Computed values

Compound  Space group  System  Functional  H–host binding energy for a single guest atom [eV]  Relaxation volume of one H interstitial [Å3]  Change in total magnetic moment of the cell on adding one H atom [μB]
LaNiGe2Si  I4mm  interstitial H  DFT (LDA)  -0.47  3.2  0.00
tetragonal Mg2Rh  No. 139  H interstitial (H_i)  DFT-r2SCAN  0.28  3.2  0.00